DFT results

Formula & Symmetry & Functional & Remark & ΔEf [eV atom⁻¹] \\
\hline
ordered Sc0.5Ga0.125Al0.375N & Pm, monoclinic & DFT (PBE) & doubtful: it includes the strain energy of another functional's geometry & -1.5 \\